Calculated properties

YScIn₂N₄ [#10], neutral In monovacancy (site 1 of 2), periodic cell with 32 atoms; r²SCAN; mean outward displacement of first-shell atoms from the defect site: 0.125 Å; max. displacement of host atoms: 0.169 Å